Calculated properties

1. dissociation of adsorbed CCHCHCHC into adsorbed CHCHC and CHC on the Si-terminated TaSi₂(10-12) surface: harmonic transition-state theory on r2SCAN+rVV10//rev-vdW-DF2 (remark: the same calculation in rev-vdW-DF2 missed its lab check on barriers; the surface itself rearranges) log10 of the forward rate constant in s⁻¹ (200 °C) 4.5, log10 of the forward rate constant in s⁻¹ (300 °C) 6.0, log10 of the forward rate constant in s⁻¹ (400 °C) 7.0, log10 of the backward rate constant in s⁻¹ (300 °C, per site at unit coverages) -0.7
2. RhCl(PF₃)₂* + Al* → Rh(PF₃)₂* + AlCl* on Rh(211): harmonic transition-state theory on r2SCAN+rVV10//rev-vdW-DF2 (remark: the same calculation in rev-vdW-DF2 missed its lab check on barriers; a bond is so stretched that an adsorbate may be little more than its pieces; the barrier may be far too high, as the path may not begin at the reactant's lowest pose; only an estimate, as no saddle converged; the slab's lower magnetic state isn't used) log10 of the forward rate constant in s⁻¹ (200 °C, per site at unit coverages) 8.1, log10 of the forward rate constant in s⁻¹ (300 °C, per site at unit coverages) 8.9, log10 of the forward rate constant in s⁻¹ (400 °C, per site at unit coverages) 9.4
3. Pt(CH₃)(CO)₂* → Pt(CO)₂* + CH₃* step on the Si-terminated PtSi(011) surface, indexed with b < a < c: harmonic transition-state theory on RPBE//rev-vdW-DF2 log10 of the forward rate constant in s⁻¹ (200 °C) 11.1, log10 of the forward rate constant in s⁻¹ (300 °C) 11.4, log10 of the forward rate constant in s⁻¹ (400 °C) 11.6, log10 of the backward rate constant in s⁻¹ (300 °C, per site at unit coverages) -3.7
4. the reaction CHCHC(C(C)(CH))CHCHC* → CHCHCCHCHC* + CHCC* on Ru(10-11): harmonic transition-state theory on optB88-vdW//rev-vdW-DF2 (remark: the same calculation in rev-vdW-DF2 missed its lab check on barriers) log10 of the forward rate constant in s⁻¹ (200 °C) 3.8, log10 of the forward rate constant in s⁻¹ (300 °C) 5.5, log10 of the forward rate constant in s⁻¹ (400 °C) 6.7, log10 of the backward rate constant in s⁻¹ (300 °C, per site at unit coverages) -1.4
5. Mo(NH)(ad) → MoN(ad) + H(ad) on β-Mo₂N(001) (Mo/N-terminated): harmonic transition-state theory on RPBE//rev-vdW-DF2 (remark: the program warned about an electronic state) log10 of the forward rate constant in s⁻¹ (200 °C) 4.8, log10 of the forward rate constant in s⁻¹ (300 °C) 6.2, log10 of the forward rate constant in s⁻¹ (400 °C) 7.2
6. SiH₂F(ads) → SiHF(ads) + H(ads) on the Mo(110) surface: harmonic transition-state theory on rev-vdW-DF2 (remark: this method missed its lab check on barriers) log10 of the forward rate constant in s⁻¹ (200 °C) 11.3, log10 of the forward rate constant in s⁻¹ (300 °C) 11.5, log10 of the forward rate constant in s⁻¹ (400 °C) 11.7, log10 of the backward rate constant in s⁻¹ (300 °C, per site at unit coverages) 8.4
7. CH₃OH(ads) → CH₂OH(ads) + H(ads) on the Ir(211) surface: harmonic transition-state theory on optB88-vdW//rev-vdW-DF2 (remark: the same calculation in rev-vdW-DF2 missed its lab check on barriers) log10 of the forward rate constant in s⁻¹ (200 °C) 7.7, log10 of the forward rate constant in s⁻¹ (300 °C) 8.5, log10 of the forward rate constant in s⁻¹ (400 °C) 9.1, log10 of the backward rate constant in s⁻¹ (300 °C, per site at unit coverages) 2.3, log10 of the reaction probability per collision from the gas (300 °C) -0.3
8. surface reaction CH₃C(O)CHC(CH₂)O* → CH₃C(O)CHCCH₂* + O* on the Si-terminated IrSi(011) surface (axes b < a < c): harmonic transition-state theory on RPBE//rev-vdW-DF2 log10 of the forward rate constant in s⁻¹ (200 °C) 2.4, log10 of the forward rate constant in s⁻¹ (300 °C) 4.5, log10 of the forward rate constant in s⁻¹ (400 °C) 6.0, log10 of the backward rate constant in s⁻¹ (300 °C, per site at unit coverages) 8.9
9. Al–Cl bond cleavage (Al(CH₃CH(CH₂)CH₃)2Cl* → Al(CH₃CH(CH₂)CH₃)2* + Cl*) on the Al/Sc termination of Al₃Sc(111): harmonic transition-state theory on rev-vdW-DF2 (remark: this method missed its lab check on barriers; no saddle, as the path falls straight to the products) log10 of the forward rate constant in s⁻¹ (200 °C) 10.8, log10 of the forward rate constant in s⁻¹ (300 °C) 11.1, log10 of the forward rate constant in s⁻¹ (400 °C) 11.3, log10 of the backward rate constant in s⁻¹ (300 °C, per site at unit coverages) 9.8, log10 of the reaction probability per collision from the gas (300 °C) 0.0
10. cyclo[C(CHCH₃)CHCHCHCH]* → cyclo[C(CHCH₂)CHCHCHCH]* + H* on the Al-terminated (100) surface of RuAl: harmonic transition-state theory on RPBE//rev-vdW-DF2 log10 of the forward rate constant in s⁻¹ (200 °C) 0.8, log10 of the forward rate constant in s⁻¹ (300 °C) 3.0, log10 of the forward rate constant in s⁻¹ (400 °C) 4.6, log10 of the backward rate constant in s⁻¹ (300 °C, per site at unit coverages) 6.5, log10 of the reaction probability per collision from the gas (300 °C) -3.4
11. reaction Co(acac)3* → Co(CH3C(O)CHC(CH2)O)(acac)2* + H* on Co/Si-terminated CoSi(100), acac: acetylacetonate: harmonic transition-state theory on optB88-vdW//rev-vdW-DF2 (remark: the same calculation in rev-vdW-DF2 missed its lab check on barriers) log10 of the forward rate constant in s⁻¹ (200 °C) 4.4, log10 of the forward rate constant in s⁻¹ (300 °C) 5.7, log10 of the forward rate constant in s⁻¹ (400 °C) 6.6, log10 of the backward rate constant in s⁻¹ (300 °C, per site at unit coverages) -4.0, log10 of the reaction probability per collision from the gas (300 °C) 0.0
12. reaction Al(iPr-amd)Cl* → AlCl* + iPr-amd* on Al/Ni-terminated NiAl(110), iPr-amd: N,N'-diisopropylacetamidinate: harmonic transition-state theory on r2SCAN+rVV10//rev-vdW-DF2 (remark: the same calculation in rev-vdW-DF2 missed its lab check on barriers; the saddle has no imaginary mode on a rigid slab; DFT didn't follow the whole path) log10 of the forward rate constant in s⁻¹ (200 °C) 1.1, log10 of the forward rate constant in s⁻¹ (300 °C) 2.8, log10 of the forward rate constant in s⁻¹ (400 °C) 4.0, log10 of the backward rate constant in s⁻¹ (300 °C, per site at unit coverages) 8.3
13. elementary step TiBr₄* + AlH₃* → AlH₃Br* + TiBr₃* on the Al-terminated (110) surface of γ-TiAl: harmonic transition-state theory on r2SCAN+rVV10//rev-vdW-DF2 (remark: the same calculation in rev-vdW-DF2 missed its lab check on barriers; a lower path, on which other bonds change too, may exist; the slab's lower magnetic state isn't used) log10 of the forward rate constant in s⁻¹ (200 °C, per site at unit coverages) 0.8, log10 of the forward rate constant in s⁻¹ (300 °C, per site at unit coverages) 3.0, log10 of the forward rate constant in s⁻¹ (400 °C, per site at unit coverages) 4.5
14. surface step WCl₅* + SiH₃* → WCl₄* + SiH₃Cl* on the silicon-terminated (112) face of tetragonal WSi₂: harmonic transition-state theory on r2SCAN+rVV10//rev-vdW-DF2 (remark: the same calculation in rev-vdW-DF2 missed its lab check on barriers; the saddle is mainly another motion than the bond's breaking; a reactant or product has no intact minimum; further bonds break past the saddle) log10 of the forward rate constant in s⁻¹ (200 °C, per site at unit coverages) 8.2, log10 of the forward rate constant in s⁻¹ (300 °C, per site at unit coverages) 8.7, log10 of the forward rate constant in s⁻¹ (400 °C, per site at unit coverages) 9.0
15. elementary step CpH* → (Cp)* + H* on the Si termination of NbSi₂(10-12): harmonic transition-state theory on RPBE//rev-vdW-DF2 (remark: the surface itself rearranges) log10 of the forward rate constant in s⁻¹ (200 °C) 5.9, log10 of the forward rate constant in s⁻¹ (300 °C) 7.3, log10 of the forward rate constant in s⁻¹ (400 °C) 8.3, log10 of the backward rate constant in s⁻¹ (300 °C, per site at unit coverages) 5.2, log10 of the reaction probability per collision from the gas (300 °C) -9.4
16. the reaction N(CH3)2* → CH3NCH2* + H* on N-terminated ε-TaN(10-11): harmonic transition-state theory on r2SCAN+rVV10//rev-vdW-DF2 (remark: the same calculation in rev-vdW-DF2 missed its lab check on barriers) log10 of the forward rate constant in s⁻¹ (200 °C) 3.2, log10 of the forward rate constant in s⁻¹ (300 °C) 4.8, log10 of the forward rate constant in s⁻¹ (400 °C) 6.0, log10 of the backward rate constant in s⁻¹ (300 °C, per site at unit coverages) -6.4
17. SiClF* → SiCl* + F* step on the Ni-terminated δ-Ni₂Si(100) slab (axes b < a < c): harmonic transition-state theory on r2SCAN+rVV10//rev-vdW-DF2 (remark: the same calculation in rev-vdW-DF2 missed its lab check on barriers) log10 of the forward rate constant in s⁻¹ (200 °C) 0.6, log10 of the forward rate constant in s⁻¹ (300 °C) 2.7, log10 of the forward rate constant in s⁻¹ (400 °C) 4.3, log10 of the backward rate constant in s⁻¹ (300 °C, per site at unit coverages) 9.5
18. TiBr₄* + AlH₂* -> AlH₂Br* + TiBr₃* on Al-terminated Al₃Ti (110): harmonic transition-state theory on RPBE//rev-vdW-DF2 (remark: the program warned about an electronic state) log10 of the forward rate constant in s⁻¹ (200 °C, per site at unit coverages) 10.5, log10 of the forward rate constant in s⁻¹ (300 °C, per site at unit coverages) 10.9, log10 of the forward rate constant in s⁻¹ (400 °C, per site at unit coverages) 11.2, log10 of the backward rate constant in s⁻¹ (300 °C, per site at unit coverages) 8.5
19. the reaction Cu(P(CH3)3)(Cp)* + H* → Cu(P(CH3)3)* + CpH* on Al-terminated θ-CuAl2(001): harmonic transition-state theory on r2SCAN+rVV10//rev-vdW-DF2 (remark: the same calculation in rev-vdW-DF2 missed its lab check on barriers; only an estimate, as no saddle converged) log10 of the forward rate constant in s⁻¹ (200 °C, per site at unit coverages) 10.5, log10 of the forward rate constant in s⁻¹ (300 °C, per site at unit coverages) 10.7, log10 of the forward rate constant in s⁻¹ (400 °C, per site at unit coverages) 10.8, log10 of the backward rate constant in s⁻¹ (300 °C, per site at unit coverages) -0.7
20. H₂O* + Cl* → HCl* + OH* on Si-terminated C54-TiSi₂(111): harmonic transition-state theory on r2SCAN+rVV10//rev-vdW-DF2 (remark: the same calculation in rev-vdW-DF2 missed its lab check on barriers) log10 of the forward rate constant in s⁻¹ (200 °C, per site at unit coverages) 8.7, log10 of the forward rate constant in s⁻¹ (300 °C, per site at unit coverages) 9.3, log10 of the forward rate constant in s⁻¹ (400 °C, per site at unit coverages) 9.7, log10 of the backward rate constant in s⁻¹ (300 °C, per site at unit coverages) 10.9
21. Ni(CO)₂* → Ni(CO)* + CO* step on the Ni/Si-terminated NiSi(010) slab (bulk axes ordered b < a < c): harmonic transition-state theory on r2SCAN+rVV10//rev-vdW-DF2 (remark: the same calculation in rev-vdW-DF2 missed its lab check on barriers) log10 of the forward rate constant in s⁻¹ (200 °C) 12.5, log10 of the forward rate constant in s⁻¹ (300 °C) 12.5, log10 of the forward rate constant in s⁻¹ (400 °C) 12.5, log10 of the backward rate constant in s⁻¹ (300 °C, per site at unit coverages) 9.4
22. the reaction SiH2F2* → SiH2F* + F* on W(110): harmonic transition-state theory on RPBE//rev-vdW-DF2 (remark: it probably has a faster way to split) log10 of the forward rate constant in s⁻¹ (200 °C) 7.4, log10 of the forward rate constant in s⁻¹ (300 °C) 8.3, log10 of the forward rate constant in s⁻¹ (400 °C) 9.0, log10 of the backward rate constant in s⁻¹ (300 °C, per site at unit coverages) 10.2, log10 of the reaction probability per collision from the gas (300 °C) 0.0
23. MoI₂* → MoI* + I* on the Si-terminated tetragonal MoSi₂(112) surface: harmonic transition-state theory on rev-vdW-DF2 (remark: this method missed its lab check on barriers) log10 of the forward rate constant in s⁻¹ (200 °C) 8.5, log10 of the forward rate constant in s⁻¹ (300 °C) 9.1, log10 of the forward rate constant in s⁻¹ (400 °C) 9.6, log10 of the backward rate constant in s⁻¹ (300 °C, per site at unit coverages) 10.4
24. the reaction CH3I* → CH3* + I* on Si-terminated NiSi2(111): harmonic transition-state theory on RPBE//rev-vdW-DF2 (remark: the reactant is unbound in this method, so this means little) log10 of the forward rate constant in s⁻¹ (200 °C) 4.0, log10 of the forward rate constant in s⁻¹ (300 °C) 5.4, log10 of the forward rate constant in s⁻¹ (400 °C) 6.3
25. splitting of adsorbed SiHCl into adsorbed SiH and one chlorine adatom on the silicon-terminated (210) face of HfSi (axis lengths b < c < a): harmonic transition-state theory on optB88-vdW//rev-vdW-DF2 (remark: the same calculation in rev-vdW-DF2 missed its lab check on barriers) log10 of the forward rate constant in s⁻¹ (200 °C) 12.0, log10 of the forward rate constant in s⁻¹ (300 °C) 12.1, log10 of the forward rate constant in s⁻¹ (400 °C) 12.2, log10 of the backward rate constant in s⁻¹ (300 °C, per site at unit coverages) 10.0
26. splitting of chemisorbed CH₂N into adsorbed HCN and a hydrogen adatom on Al-terminated Al₃Ta(110): harmonic transition-state theory on RPBE//rev-vdW-DF2 log10 of the forward rate constant in s⁻¹ (200 °C) -1.8, log10 of the forward rate constant in s⁻¹ (300 °C) 0.9, log10 of the forward rate constant in s⁻¹ (400 °C) 2.8
27. the reaction Ti(NH)F2* → TiNF2* + H* on N/Ti-terminated TiN(100): harmonic transition-state theory on r2SCAN+rVV10//rev-vdW-DF2 (remark: the same calculation in rev-vdW-DF2 missed its lab check on barriers) log10 of the forward rate constant in s⁻¹ (200 °C) 0.5, log10 of the forward rate constant in s⁻¹ (300 °C) 2.5, log10 of the forward rate constant in s⁻¹ (400 °C) 3.9, log10 of the backward rate constant in s⁻¹ (300 °C, per site at unit coverages) 7.0
28. CoSi₂(111) surface reaction SiCl₃N(C(CH₃)(NCH(CH₃)₂))(CH(CH₃)₂) → iPr-amd + SiCl₃ (Si termination, all species adsorbed), iPr-amd: N,N'-diisopropylacetamidinate: harmonic transition-state theory on RPBE//rev-vdW-DF2 (remark: a lower, chelated state may have been missed; a lower path, on which other bonds change too, may exist; the reactant is unbound in this method, so this means little) log10 of the forward rate constant in s⁻¹ (200 °C) -20.1, log10 of the forward rate constant in s⁻¹ (300 °C) -14.6, log10 of the forward rate constant in s⁻¹ (400 °C) -10.7
29. reaction CH3C* → CH3* + C* on Sc/Si-terminated ScSi(010) (axes c < a < b): harmonic transition-state theory on r2SCAN+rVV10//rev-vdW-DF2 (remark: the same calculation in rev-vdW-DF2 missed its lab check on barriers) log10 of the forward rate constant in s⁻¹ (200 °C) -1.9, log10 of the forward rate constant in s⁻¹ (300 °C) 0.8, log10 of the forward rate constant in s⁻¹ (400 °C) 2.8
30. fragmentation Ti(CH₃)₂(a) → Ti(CH₃)(a) + CH₃(a) on (210)-oriented TiSi with silicon termination (axis convention b < c < a): harmonic transition-state theory on optB88-vdW//rev-vdW-DF2 (remark: the same calculation in rev-vdW-DF2 missed its lab check on barriers) log10 of the forward rate constant in s⁻¹ (200 °C) 0.8, log10 of the forward rate constant in s⁻¹ (300 °C) 2.8, log10 of the forward rate constant in s⁻¹ (400 °C) 4.2, log10 of the backward rate constant in s⁻¹ (300 °C, per site at unit coverages) 11.0
31. CHCCHO(a) → HCO(a) + CHC(a) on the cobalt (0001) surface: harmonic transition-state theory on optB88-vdW//rev-vdW-DF2 (remark: the same calculation in rev-vdW-DF2 missed its lab check on barriers) log10 of the forward rate constant in s⁻¹ (200 °C) 5.1, log10 of the forward rate constant in s⁻¹ (300 °C) 6.5, log10 of the forward rate constant in s⁻¹ (400 °C) 7.5, log10 of the backward rate constant in s⁻¹ (300 °C, per site at unit coverages) 8.8, log10 of the reaction probability per collision from the gas (300 °C) 0.0
32. reaction Al(EtCp)I* → AlI* + (EtCp)* on Al/Co-terminated CoAl(110): harmonic transition-state theory on RPBE//rev-vdW-DF2 log10 of the forward rate constant in s⁻¹ (200 °C) 9.5, log10 of the forward rate constant in s⁻¹ (300 °C) 10.1, log10 of the forward rate constant in s⁻¹ (400 °C) 10.5, log10 of the backward rate constant in s⁻¹ (300 °C, per site at unit coverages) 7.7